DFT results

Calculations on Pb3Ge5Se2Te6 (space group Cm) (-1% uniaxial strain along [100]) with rMS-RPBEl yield a calculated Eg^dir of 0.472 eV.

With DFT (r2SCAN), we obtain for Rb2Au2SeS5 (space group C2) a calculated Eg^dir of 2.193 eV.

Calculations on Cs5AuO2Te (space group P4/mmm) (-0.75% axial strain in the [001] direction) with revTPSS yield a calculated Eg^dir of 1.485 eV.

With DFT (r2SCAN), we obtain for CdGa2SiAs4 (space group I-42m) a calculated Eg^dir of 0.779 eV.

Calculations on Cs2GeF6 (space group Fm-3m) with evGW@r2SCAN yield a calculated Eg^dir of 12.09 eV.

Calculations on BaHfSb2O8 (space group C2/m) (lattice parameters set to BaHfAs2O8 values) with r2SCAN0 yield a calculated Eg^dir of 5.412 eV.

As measured, BeO (wurtzite, P63mc) has a band gap of 10.59 eV. With hybrid DFT (HSE06), we obtain for BeO (space group Fm-3m) a calculated Eg^dir of 10.79 eV.

With DFT (LDA), we obtain for ordered Hf0.5Ti0.5SiO4 (space group I-4m2) a calculated Eg^dir of 2.758 eV.

Calculations on LaAsO4 (space group I4_1/amd) (ε_biax = -2% in the (001) plane) with HSEsol yield a calculated Eg^dir of 6.079 eV.

With hybrid DFT (HSE06), we obtain for Ga2InPAs2 (space group P3m1) (+3% biaxial strain in the (0001) plane, other dimensions held) a calculated Eg^dir of 0.678 eV, a strain energy of 22.32 meV/atom and a ⟨σ∥⟩ (tension positive) of 4.628 GPa.

With rev-vdW-DF2, we obtain for C10H14O4Pt (space group P-1) a calculated Eg^dir of 2.450 eV.

With r2SCANh, we obtain for ordered Mg0.25Cd0.25Hg0.5Se (space group P3m1) (ε_biax = -3% in the (0001) plane) a calculated Eg^dir of 0.522 eV.

Calculations on CSe2 (space group P4_2/mnm) (at 1 GPa) with HISS yield a calculated Eg^dir of 3.021 eV.

With DFT (PBEsol), we obtain for Ba6MoWO12 (space group R-3) (-2% biaxial strain in the (10-10) plane) a calculated Eg^dir of 2.649 eV.

Calculations on YTeF (space group P6_3/mmc) (+3.6% strain along [11-20], no Poisson relaxation) with hybrid DFT (HSE06) yield a calculated Eg^dir of 1.877 eV, a strain energy of 8.859 meV/atom and a uniaxial stress (+ tensile, − compressive) of 3.171 GPa.

Calculations on C14H12Cl6Si2 (space group P-1) (ε_biax = +1.5% in the (001) plane) with r2SCAN+D3(BJ) yield a calculated Eg^dir of 4.473 eV.